formula & space group & case & theory & remark & result \\
\hline
BaCu2SnS4 & C2 & electrons & HSE06+SOC & - & Seebeck coefficient at 300 K (doping 1e+18 per cm³) -363 μV/K; Seebeck coefficient at 300 K (doping 1e+19 per cm³) -178 μV/K; Seebeck coefficient at 300 K (doping 1e+20 per cm³) -51 μV/K \\
Bi2Te3-type In2Te3 & R-3m & holes & r2SCAN+SOC & The undoped crystal's own electrons and holes change the coefficient by 10 μV/K or more up to 10²¹ per cm³ at 300 K, up to 10²¹ at 600 K and up to 10²¹ at 900 K, and the second set's often at heavier doping and lower temperature too. Those values hang on the overlap, and on giving electrons and holes the same relaxation time. r2SCAN can close a real gap. HSE06 gives these bands no gap & Seebeck coefficient at 300 K (doping 1e+18 per cm³) 4 μV/K; Seebeck coefficient at 300 K (doping 1e+19 per cm³) 4 μV/K; Seebeck coefficient at 300 K (doping 1e+20 per cm³) 4 μV/K; Seebeck coefficient at 300 K (doping 1e+21 per cm³) 2 μV/K \\